formula  space group  system  theory  energy of substitution [eV]
Ni3TeO6  R3  Ga substituting for Ni (site 3 of 3), 1 in 12  DFT-PBEsol  -1.8